DFT results

Q: What does r2SCAN give for the (011) surface of Tl3BSe3 (P21/m)?
A: The ionization potential is 4.77 eV.

Q: What does r2SCAN give for Fe14CoAl (Cmmm)?
A: The formation energy is -0.07 eV/atom.

Task: estimate the r2SCAN+U result for Sr4Cu2O7 (P21/c).
Answer: shear modulus 59 GPa and Young's modulus 150 GPa

Q: What does r2SCAN+rVV10 give for the (11-20) surface of ScGeTe3 (R-3)?
A: The semilocal ionisation energy is 5.70 eV and the semilocal electron affinity is 5.00 eV.

Task: estimate the HSE06 result for CdAl2O4 (R-3).
Answer: theoretical least direct gap 4.54 eV

Task: estimate the r2SCAN result for Fe4Ir (R-3m).
Answer: formation energy -0.14 eV/atom

Q: What does r2SCAN give for Hf2SiC (P6_3/mmc) (spin polarization neglected)?
A: The formation energy is -0.85 eV/atom.

Q: What does r2SCAN+rVV10 give for the (11-20) surface of rhombohedral Ir3Te8?
A: The surface energy is 0.85 J/m2.

Q: What does RPBE give for the (0001) surface of TiAl8C7 (R-3m)?
A: The adsorption energy of H by RPBE is -0.26 eV.

Task: estimate the r2SCAN+rVV10 result for ZrGa2 (Cmmm).
Answer: density 7.29 g/cm³, energy above competing phases 28 meV/atom, cohesive energy 4.65 eV/atom and states at Fermi level 0.30 per eV per atom

Q: What does r2SCAN give for a neutral hafnium vacancy in BaHfN2 (P4/nmm)?
A: The change of the net moment by a vacancy is 2 μB.

Q: What does the study of adsorption in the RPA (on RPBE's orbitals and r2SCAN+rVV10's structures) give for the (110) surface of MgBeTe2 (I-42d) (sites: 1)?
A: The adsorption energy of CO in the RPA is -0.38 eV.